Simulation summary

Ga3Al2P5(100) slab (C2), 8.6 Å film by DFT (PBEsol) -> electron affinity χ 4.0 eV
MnS2 (P-3m1) by r2SCAN+rVV10 -> magnetic moment 1.0 μB/atom